DFT results

With r²SCAN, we obtain for O6SnSr2Ti [C2/m] a formation energy of -2.96 eV/atom.